hexagonal TiReSi (10-10) surface [P-62m], 19.7 Å thick film / r²SCAN (remark: doubtful: it includes the strain energy of another functional's geometry) / surface formation energy: 3.0 J m⁻²
NiPb3P4 [I-42m], (100) surface, 14.8 Å film / GGA-PBE / surface formation energy: 0.2 J m⁻²
MnCo3 [Pmmm], (110) surface, 6.1 Å film / PET-OMat-S (machine-learned potential) / surface formation energy: 2.2 J m⁻²
wurtzite HgSe [P63mc], (11-20) surface, 8.7 Å film / GGA-PBE (remark: doubtful: it includes the strain energy of another functional's geometry) / surface formation energy: 0.1 J m⁻²
anti-CdI2-type tantalum hemicarbide (10-10) surface, 8.0 Å thick film / rev-vdW-DF2 (remark: doubtful: it includes the strain energy of another functional's geometry) / surface formation energy: 4.0 J m⁻²
monoclinic zirconia (001) surface [P2_1/c], 10.4 Å thick film / LDA (remark: doubtful: it includes the strain energy of another functional's geometry) / surface formation energy: 1.8 J m⁻²; vs experiment: ZrO2 (monoclinic, P21/c): mean surface energy = 1.9 J/m² (surface enthalpy, derived from calorimetric data)
wurtzite zinc oxide (10-10) surface [P6_3mc], 5.7 Å thick film / PBE+D3 (remark: doubtful: it includes the strain energy of another functional's geometry) / surface formation energy: 1.1 J m⁻²
In4AlP3As2 [R3m], (11-20) surface, 8.2 Å film / PET-OMat-S (machine-learned potential) / surface formation energy: 0.5 J m⁻²
trigonal Ti2VCN2 (10-10) surface [P-3m1], 7.8 Å thick film / vdW-DF-cx (remark: doubtful: it includes the strain energy of another functional's geometry) / surface formation energy: 3.2 J m⁻²
monoclinic LiMg2Sn (010) surface [Cm], 10.0 Å thick film / GGA-PBE (remark: doubtful: it includes the strain energy of another functional's geometry) / surface formation energy: 0.5 J m⁻²
In2PAs [R-3m], (11-20) surface, 3.9 Å film / GGA-PBEsol / surface formation energy: 0.6 J m⁻²
face-centered cubic aluminum (111) surface, 11.6 Å thick film / GGA-PBEsol / surface formation energy: 1.0 J m⁻²; vs experiment: Al (Fm-3m): mean surface energy = 1.08 J/m² (solid at melting point)
orthorhombic Ta2NbC3 (010) surface [Immm], 6.7 Å thick film / PET-OMat-S (machine-learned potential) / surface formation energy: 1.2 J m⁻²
monoclinic GeCSi6 (010) surface [Cm], 7.4 Å thick film / PET-OMat-S (machine-learned potential) / surface formation energy: 1.3 J m⁻²
rhombohedral AlCu (11-20) surface [R-3m], 5.6 Å thick film / PET-MAD-S 1.6 (machine-learned potential) / surface formation energy: 1.4 J m⁻²
Al2AsSb [R3m], (11-20) surface, 8.5 Å film / GGA-PBE / surface formation energy: 0.5 J m⁻²